Computed values

DFT-r2SCAN gives Sr3Ga3Ge2NbO14 (P321, No. 150) a VB1–VB2 splitting of 0.00 eV.

r²SCAN+rVV10 gives C10H15NO3 (P2_1, No. 4) a VB1–VB2 splitting of 0.00 eV.

DFT-r2SCAN gives NaTeF5 (Pnma) a VB1–VB2 splitting of 0.00 eV.

DFT-r2SCAN predicts that NaBH4 (P42/nmc) has a VB1–VB2 splitting of 0.00 eV.

DFT-r2SCAN predicts that In2Ra3O5Cl2 (I4/mmm, No. 139) has a VB1–VB2 splitting of 0.00 eV.

DFT-r2SCAN gives the barium lanthanum hydride BaLa2H8 (Immm, No. 71) a VB1–VB2 splitting of 0.94 eV.

r²SCAN+rVV10 gives Rb3La2SmS6 (C2/m) a VB1–VB2 splitting of 0.00 eV.

DFT-r2SCAN gives the lutetium niobium oxide Lu3NbO7 (P-1, No. 2) a VB1–VB2 splitting of 0.06 eV.